## Al8Ge (space group I4/mmm, No. 139), (100) surface, terminated by half a plane of Al2Ge over 3 Al
r²SCAN results
average surface energy: 0.92 J/m²
mean direction-averaged surface stress (tensile positive): 0.9 N/m